Within GGA-PBE, Ag in Fm-3m (-2% uniaxial strain along [001]) is found to have a density of states within about 0.2 eV of the Fermi level of 0.275 states/eV per atom, a mean Fermi velocity of 13.94 10⁵ m/s, an energy relative to the unstrained cell of 0.663 meV/atom and a uniaxial stress, positive in tension of -0.810 GPa.

Within r²SCAN, ordered W<sub>0.5</sub>Mo<sub>0.5</sub>N in P6<sub>3</sub>/mmc ((0001)-plane biaxial strain: +3%) (remark: doubtful) is found to have an energy relative to the unstrained cell of 39.60 meV/atom.

Within r²SCAN, half-Heusler HfNiSi ((001)-plane biaxial strain: -1.5%) is found to have a theoretical band gap of 0.8 eV.

ordered Ge<sub>1.5</sub>Si<sub>1.5</sub>N<sub>4</sub> in R3 ((0001)-plane biaxial strain: -1.2%) was studied in DFT-LDA, where its theoretical smallest direct gap equals 3.145 eV.